First-principles data

Formula; Space group; Case; Theory; Result
cubic AlAs; F4̄3m; Al PKA, individual trajectory, 144-atom cell, T = 0 K, struck atom bound to 4 As atoms and given 9.09 eV of kinetic energy, directed about 3° from [1̄1̄1̄] and 68° from the direction of a bonding partner, As atom 4.2 Å forward along the recoil axis at a lateral offset of 2.1 Å; r2SCAN molecular dynamics; PKA kinetic energy at t = 405.35 fs 0.21 eV
Sb₂Te₃; -; Sb PKA, tetradymite-type (R-3m), 6-fold Te coordination of the PKA, 140 atoms, 0 K, r2SCAN+rVV10 lattice constants, PKA direction [-1 0.13 0.87 0.07] in four-index hexagonal notation, 18° from the nearest PKA→neighbour bond vector, passing 0.9 Å from the Te atom 2.8 Å along its path, one run with E_PKA = 32.6 eV; r2SCAN molecular dynamics; "PKA kinetic energy at t = 76.83 fs 3.04 eV; PKA kinetic energy at t = 114.05 fs 0.44 eV; PKA kinetic energy at t = 171.54 fs 0.12 eV; PKA kinetic energy at t = 257.06 fs 0.36 eV; PKA kinetic energy at t = 384.06 fs 0.65 eV; PKA kinetic energy at t = 579.06 fs 0.28 eV"